compound, space group, system, theory, work function Φ [eV]
A15 Mo3Ge, Pm-3n, "(110) surface, ending in Mo over Mo and Mo", r²SCAN, 3.9
Tm4Ni2InGe4(100) slab, "C2/m, no. 12", Ge termination above Tm, r²SCAN, 4.1